Within PBE0-D3(BJ)//ωB97X-D3(BJ), the gas-phase dissociative ionization e⁻ + AlH(OEt) → AlH + OEt⁺ (rearranged) + 2 e⁻ (remark: not checked against measurements) is found to have a reaction threshold energy from thermochemistry at 0 K of 9.76 eV.